Computed values

When the recoil ejection of SiO from the surface of Si$_{0.5}$Ge$_{0.5}$(100) (2×1), H-capped on every dimer atom, with 13.1 nm⁻² of extra O added (kick along the outward normal to the group SiO as a whole with ligands that it shared with its neighbours, which has 3 Si-O and 1 O-Si bonds to the surface and whose Si lies 4.83 Å below the highest atom, 1.22 nm² cell at 0 K) is calculated with DFT (r2SCAN), the ⟨d(Si-O)⟩ to the surface before the kick is 1.62 Å, the O–Si bond length to the surface before the recoil is 1.65 Å, the intragroup Si-O bond length before the kick is 1.62 Å, the Σq_Bader of the group before the kick is 1.60 e and the pre-recoil average Bader net charge of the oxygen atoms bonded to it is -1.63 e.